HSE12s predicts that tetragonal CrNi4 in I4/m has a mean atomic volume of 10 A^3/atom. vdW-DF3-opt2 predicts that tetragonal Cu3Zn in I4/mmm has a mean atomic volume of 12 A^3/atom. PBEsol gives NbMoAgAl5 in Pmm2 a lowest zone-center optical phonon frequency (negative if imaginary) of 110.5 cm-1, a λ of 0.183 and an average distance an electron travels between collisions at 300 K of 8.074 nm. M05-2X gives monoclinic Si3GeO8 in C2 a calculated energy band gap of 10.2 eV. PBEsol gives tetragonal Pb4CdS3Se2 in I4mm a lowest zone-center optical phonon frequency (negative if imaginary) of 10.62 cm-1. HSE12s+SOC predicts that SnSi3CGe3 in R3m has an electronic density of states near the Fermi level (within about 0.2 eV) of 0.015 states/eV per atom. HSE06 predicts that tetragonal Ti4Ni4In2BiSb in I-4 has a lowest zone-center optical phonon frequency (negative if imaginary) of 91.65 cm-1. SevenNet-l3i5 (machine-learned potential) gives rhombohedral In4GaAs4Sb in R3m a compression modulus of 46 GPa. r²SCAN predicts that tetragonal Zr8Pt2CuNi in I4/mmm has a formation energy per atom of -0.5 eV/atom. optPBE-vdW gives cubic Ce3SnO8 in Pm-3m a hole effective mass (harmonic mean over directions) of 2.385 m0 and a highest Gamma-point phonon wavenumber of the calculated cell of 567.9 cm-1. r²SCAN predicts that hexagonal Cu3Ge in P63/mmc has a mean atomic volume of 12 A^3/atom. HSE06 gives monoclinic Nb2AsP in Pc (+3.6% shear deformation between [100] and [010]) a strain-induced change in total energy of 6.285 meV/atom and a τ of 3.362 GPa. PBEsol gives tetragonal Ba2OPo in P4/nmm an elastic modulus C13 of 13.12 GPa, an elastic modulus C33 of 69.90 GPa, an elastic modulus C44 of 9.69 GPa, a VRH Poisson's ratio of 0.304, a speed of sound (longitudinal, polycrystalline) of 3.017 km/s and an aggregate shear-wave velocity VS of 1.600 km/s. r²SCAN gives cubic Nb6NiGa in Pm-3 a calculated energy band gap of 0.0 eV. PBEsol predicts that trigonal BaLaPt2Bi2 in P-3m1 (keeping the BaLaNi2Bi2 lattice) has an electronic density of states near the Fermi level (within about 0.2 eV) of 0.417 states/eV per atom. PBEsol predicts that Al5AsSb4 in R3m (+0.75% shear strain between [0001] and [11-20]) (remark: without LO-TO splitting) has an ω_max(Γ) of 353 cm-1.